First-principles data

1. β-Si₃N₄(0001) carrying 6.0 Si–H/nm² and 6.0 NH/nm², recoil ejection of N from the surface, PKA: N with 3 N–Si bonds to the surface, depth from topmost atom: 1.01 Å, direction: outward normal, cell: 1.50 nm², temperature: 0 K: DFT-r2SCAN average N-Si bond length to the surface before the kick 1.73 Å, net Bader charge of the kicked nitrogen atom prior to recoil -2.32 e, mean partial charge from Bader analysis on the silicon attached to it before momentum transfer 2.97 e